{"formula": "Nb2PdAl3", "sg": "P63/mmc", "xc": "r2SCAN", "shear modulus G [GPa]": 108, "modulus of elasticity in tension [GPa]": 267, "Poisson's ratio ν": 0.24, "mass per unit volume [g cm⁻³]": 6.62, "K [GPa]": 168, "universal anisotropy index A^U": 0.02}
{"formula": "TaMn2", "sg": "Fd-3m", "xc": "r2SCAN", "Ta 5d orbital occupancy per atom": 4.1, "normalized first moment of the occupied Ta 5d projected density of states about EF [eV]": -2.39, "Mn 3d orbital occupancy per atom": 5.8, "normalized first moment of the occupied Mn 3d projected density of states about EF [eV]": -2.39}
{"formula": "Ba3Mg4Sn4", "sg": "Immm", "xc": "r2SCAN", "absorption cross section per unit volume of a small sphere in water from 400 to 700 nm [μm²/μm³]": 10, "absorption cross section per unit volume of a small sphere in water from 700 to 1350 nm [μm²/μm³]": 2.2}
{"formula": "ordered Sc2SbTe0.5Se0.5", "sg": "P2/m", "xc": "r2SCAN", "shear modulus G [GPa]": 43.3, "modulus of elasticity in tension [GPa]": 108, "Poisson's ratio ν": 0.25, "mass per unit volume [g cm⁻³]": 5.40, "K [GPa]": 71.1, "universal anisotropy index A^U": 0.84}
{"formula": "ScAgIn", "sg": "P63/mmc", "xc": "r2SCAN", "⟨q_Bader⟩(Sc) [e]": 1.44, "⟨q_Bader⟩(Ag) [e]": -0.98, "⟨q_Bader⟩(In) [e]": -0.46}
{"formula": "La2CrC2", "sg": "P4_2/mnm", "xc": "r2SCAN", "Cr quadrupolar coupling magnitude [MHz]": 9.86, "highest NQR transition frequency for Cr [MHz]": 4.95}
{"formula": "Ba4MgRe2O12", "sg": "R3m", "xc": "r²SCAN shifted to the HSE06 gap", "photon energy hν at the 1 per micron onset of direct absorption [eV]": 3.58, "calculated absorption threshold measured from the band-gap energy [eV]": 0.16, "photon energy hν at the 10 per micron onset of direct absorption [eV]": 3.89, "direct optical absorption coefficient α at λ = 589 nm [per μm]": 0.00, "photovoltaic efficiency limit of a 0.5 μm film from direct optical transitions [%]": 0.9}
{"formula": "ordered CaPd2Ga0.5Al1.5", "sg": "P-4m2", "xc": "r2SCAN", "spectral reflectance R(λ) at 450 nm [%]": 67, "spectral reflectance R(λ) at 550 nm [%]": 71, "spectral reflectance R(λ) at 633 nm [%]": 72, "spectral reflectance R(λ) at 650 nm [%]": 74}
{"formula": "BaLaNi2Sb2", "sg": "P-3m1", "xc": "r²SCAN+rVV10", "unscreened Drude plasma frequency ħω_p [eV]": 2.93, "unscreened plasma energy (minimum over polarisation directions) [eV]": 0.53, "energy of the lowest-lying plasmon [eV]": 11.79, "absorptance averaged over the solar spectrum in the opaque limit [%]": 55, "T_vis of a 10 nm film [%]": 52, "width of the energy range where the principal components of Re ε differ in sign [eV]": 0.07}
{"formula": "NaPbO(AsO4)", "sg": "C2/c", "xc": "r2SCAN", "As 4p orbital occupancy per atom": 1.2, "occupied As 4p band centre relative to the VBM [eV]": -4.23, "O 2p orbital occupancy per atom": 4.9, "occupied O 2p band centre relative to the VBM [eV]": -1.89}
{"formula": "skutterudite Sn3Ir2S3", "sg": "R-3", "xc": "r2SCAN", "⟨q_Bader⟩(Sn) [e]": 1.01, "⟨q_Bader⟩(Ir) [e]": -0.39, "⟨q_Bader⟩(S) [e]": -0.75}
{"formula": "ordered K0.5Li0.5SnCl3", "sg": "P1", "xc": "HSE06", "calculated band gap [eV]": 3.97}
{"formula": "La2Mg6Sn3", "sg": "P-62m", "xc": "r2SCAN", "elastic stiffness constant C11 [GPa]": 89.7, "elastic stiffness constant C12 [GPa]": 27.2, "elastic stiffness constant C13 [GPa]": 28.5, "elastic stiffness constant C33 [GPa]": 95.9, "elastic stiffness constant C44 [GPa]": 38.6}
{"formula": "SrIrSiN", "sg": "P4/nmm", "xc": "r2SCAN", "electric field gradient (EFG) Vzz at nitrogen nuclei [×10²¹ V/m²]": -0.25, "N quadrupolar asymmetry parameter ηQ": 0.00, "N quadrupolar coupling magnitude [MHz]": 0.124, "highest NQR transition frequency for N [MHz]": 0.093}
{"formula": "Sr3MgIr2O9", "sg": "P-3m1", "xc": "r2SCAN", "magnetic moment per atom [μB per atom]": 0.00}
{"formula": "CsSnS3", "sg": "P-1", "xc": "r²SCAN+rVV10", "Pugh ratio (K/G)": 2.12, "speed of sound (longitudinal) [km s⁻¹]": 2.84, "transverse speed of sound [km s⁻¹]": 1.53, "average speed of sound [km s⁻¹]": 1.71, "Debye characteristic temperature [K]": 163, "minimum phonon thermal conductivity [W m-1 K-1]": 0.34}